{"compound": "double perovskite CdSr₂TeO₆", "method": "r2SCAN", "calculated density [g cm⁻³]": 6.16, "ΔE vs. competing phases [meV/atom]": -31, "energy of cohesion [eV atom⁻¹]": 4.57}
{"compound": "PH₂Cl₂", "space_group": "P1, no. 1", "system": "nonmagnetic calculation", "method": "r²SCAN+D4", "calculated density [g cm⁻³]": 1.79}
{"compound": "Be₅B₂F₁₆", "space_group": "P-4, no. 81", "method": "r2SCAN", "calculated density [g cm⁻³]": 1.39, "energy of cohesion [eV atom⁻¹]": 5.28}
{"compound": "Bi₂Pd₃S₂", "space_group": "R-3m, no. 166", "method": "r2SCAN", "calculated density [g cm⁻³]": 9.09, "ΔE vs. competing phases [meV/atom]": 66, "energy of cohesion [eV atom⁻¹]": 3.58, "density of states at the Fermi energy [per eV per atom]": 0.42}
{"compound": "thallium(I) orthovanadate (Tl₃VO₄)", "space_group": "R3m, no. 160", "method": "PBE", "calculated density [g cm⁻³]": 7.18, "ΔE vs. competing phases [meV/atom]": 18, "energy of cohesion [eV atom⁻¹]": 4.53}
{"compound": "IrY", "space_group": "P6₃/mmc, no. 194", "method": "r2SCAN", "calculated density [g cm⁻³]": 10.33, "ΔE vs. competing phases [meV/atom]": 483, "energy of cohesion [eV atom⁻¹]": 6.00, "density of states at the Fermi energy [per eV per atom]": 0.28}
{"compound": "KAuBr4", "space_group": "P21/c", "method": "r²SCAN+rVV10", "calculated density [g cm⁻³]": 4.94, "ΔE vs. competing phases [meV/atom]": -35, "energy of cohesion [eV atom⁻¹]": 2.61}
{"compound": "LiNiVO4", "space_group": "P4122", "method": "r²SCAN+U", "calculated density [g cm⁻³]": 4.36, "ΔE vs. competing phases [meV/atom]": -7, "experiment": "LiNiVO4 (spinel, Fd-3m): density 4.328 g/cm³ (X-ray density)"}
{"compound": "Fe₂La₂I", "space_group": "P6₃/mmc, no. 194", "method": "PBE", "calculated density [g cm⁻³]": 6.57, "ΔE vs. competing phases [meV/atom]": -39, "energy of cohesion [eV atom⁻¹]": 4.41, "density of states at the Fermi energy [per eV per atom]": 0.58}
{"compound": "antifluorite dicalcium silicide", "method": "r2SCAN", "calculated density [g cm⁻³]": 1.96, "energy of cohesion [eV atom⁻¹]": 3.49, "experiment": "Ca2Si (Pnma): density 2.12 g/cm³ (X-ray)"}
{"compound": "PdOs₄Re₃", "space_group": "P-6m2, no. 187", "method": "PBE", "calculated density [g cm⁻³]": 20.37, "ΔE vs. competing phases [meV/atom]": 68, "energy of cohesion [eV atom⁻¹]": 7.61, "density of states at the Fermi energy [per eV per atom]": 0.60}
{"compound": "CuCaAs", "space_group": "P6₃/mmc, no. 194", "method": "r2SCAN", "calculated density [g cm⁻³]": 4.98, "energy of cohesion [eV atom⁻¹]": 3.90}
{"compound": "beta-platinous iodide", "space_group": "P2₁/c, no. 14", "method": "r²SCAN+D4", "calculated density [g cm⁻³]": 7.48, "experiment": "density 7.65 g/cm³"}
{"compound": "Ag₂TeI₆", "space_group": "P-31m, no. 162", "method": "r2SCAN", "calculated density [g cm⁻³]": 5.63, "energy of cohesion [eV atom⁻¹]": 1.90}
{"compound": "BiBr3", "space_group": "Imma", "method": "PBE", "calculated density [g cm⁻³]": 3.51, "ΔE vs. competing phases [meV/atom]": 60, "energy of cohesion [eV atom⁻¹]": 2.38, "experiment": "BiBr3 (P21/c): density 5720 kg/m³ (298 K), cohesive energy 1.96 eV per atom (heats of formation)"}
{"compound": "olivine-type lithium manganese arsenate", "method": "r²SCAN+U", "calculated density [g cm⁻³]": 4.10, "ΔE vs. competing phases [meV/atom]": -5}
{"compound": "Cs₂TaO₂F₅", "space_group": "P1, no. 1", "method": "r²SCAN+rVV10", "calculated density [g cm⁻³]": 5.28, "energy of cohesion [eV atom⁻¹]": 5.00}
{"compound": "AuRbCl₂", "space_group": "P4/mmm, no. 123", "method": "r²SCAN+rVV10", "calculated density [g cm⁻³]": 4.52, "energy of cohesion [eV atom⁻¹]": 3.09}
{"compound": "CuHf₅Te₂", "space_group": "I4/mcm, no. 140", "method": "r²SCAN+rVV10", "calculated density [g cm⁻³]": 12.57, "ΔE vs. competing phases [meV/atom]": 65, "energy of cohesion [eV atom⁻¹]": 5.76, "density of states at the Fermi energy [per eV per atom]": 0.41}
{"compound": "SnInIr", "space_group": "P4/nmm, no. 129", "system": "nonmagnetic calculation", "method": "r2SCAN", "calculated density [g cm⁻³]": 11.02, "energy of cohesion [eV atom⁻¹]": 4.55, "density of states at the Fermi energy [per eV per atom]": 0.47}
{"compound": "Na2AgBi", "space_group": "Cmcm", "method": "r2SCAN", "calculated density [g cm⁻³]": 5.50, "ΔE vs. competing phases [meV/atom]": -13, "energy of cohesion [eV atom⁻¹]": 2.19}
{"compound": "ReMnCl₆", "space_group": "P-31m, no. 162", "method": "r²SCAN+U", "calculated density [g cm⁻³]": 3.44, "ΔE vs. competing phases [meV/atom]": 37}
{"compound": "ReMnO₄", "space_group": "P-1, no. 2", "method": "r2SCAN", "calculated density [g cm⁻³]": 7.90, "energy of cohesion [eV atom⁻¹]": 5.53, "density of states at the Fermi energy [per eV per atom]": 0.152}
{"compound": "Sr2CaUO6", "space_group": "P21/c", "method": "r²SCAN+U", "calculated density [g cm⁻³]": 5.98, "ΔE vs. competing phases [meV/atom]": -18}